DFT results

The (010) surface of Rb2MgAlGe2 (Pccm) was studied in r2SCAN, where its adsorption energy of the undissociated H2O molecule with the r²SCAN meta-GGA equals -0.62 eV. a (0001)-oriented rhombohedral Ta2WAu2C2 surface (R3m, rhombohedral) was studied in r2SCAN, where its adsorption energy of the undissociated H2O molecule with the r²SCAN meta-GGA equals -0.31 eV. Within r2SCAN, a (111)-oriented orthorhombic Pd13Tl3 surface (Amm2, orthorhombic) is found to have an adsorption energy of the undissociated H2O molecule with the r²SCAN meta-GGA of -0.42 eV. Within r2SCAN, a (001)-oriented orthorhombic WNi5Cu3 surface (Pmm2, orthorhombic) is found to have an adsorption energy of the undissociated H2O molecule with the r²SCAN meta-GGA of -0.57 eV. Within r2SCAN, the (001) surface of NiTi2Mo7S18 (Cm) is found to have an adsorption energy of the undissociated H2O molecule with the r²SCAN meta-GGA of -1.10 eV. Within r2SCAN, a (110)-oriented tetragonal FeCo5Al4 surface (P4/mmm, tetragonal) is found to have an adsorption energy of the undissociated H2O molecule with the r²SCAN meta-GGA of -0.45 eV. The (111) surface of Co8Ni13B6Sb2 (Fm-3m) was studied in r2SCAN, where its adsorption energy of the undissociated H2O molecule with the r²SCAN meta-GGA equals -0.44 eV. a (010)-oriented orthorhombic Cr7Nb5O24 surface (Cmm2, orthorhombic) was studied in r2SCAN, where its adsorption energy of the undissociated H2O molecule with the r²SCAN meta-GGA equals -1.30 eV. a (110)-oriented tetragonal MnN surface (P4/mmm, tetragonal) was studied in r2SCAN, where its adsorption energy of the undissociated H2O molecule with the r²SCAN meta-GGA equals -0.43 eV. The (001) surface of W3Ge (P4/nmm) was studied in r2SCAN, where its adsorption energy of the undissociated H2O molecule with the r²SCAN meta-GGA equals -0.15 eV. Within r2SCAN, a (110)-oriented tetragonal Ni3Al2 surface (I4/mmm, tetragonal) is found to have an adsorption energy of the undissociated H2O molecule with the r²SCAN meta-GGA of -0.56 eV. a (001)-oriented monoclinic Ge5SbTe7 surface (Cm, monoclinic) was studied in r2SCAN, where its adsorption energy of the undissociated H2O molecule with the r²SCAN meta-GGA equals -0.24 eV. Within r2SCAN, a (0001)-oriented trigonal Ti6N7 surface (P-3m1, trigonal) is found to have an adsorption energy of the undissociated H2O molecule with the r²SCAN meta-GGA of -0.13 eV. Within r2SCAN, a (0001)-oriented trigonal Ti2NbAu2B4 surface (P-3m1, trigonal) is found to have an adsorption energy of the undissociated H2O molecule with the r²SCAN meta-GGA of -0.27 eV. a (0001)-oriented rhombohedral Ti3Au2C2 surface (R-3m, rhombohedral) was studied in r2SCAN, where its adsorption energy of the undissociated H2O molecule with the r²SCAN meta-GGA equals -0.26 eV. Within r2SCAN, a (0001)-oriented trigonal Hf3GaPb2B3 surface (P321, trigonal) is found to have an adsorption energy of the undissociated H2O molecule with the r²SCAN meta-GGA of -0.47 eV.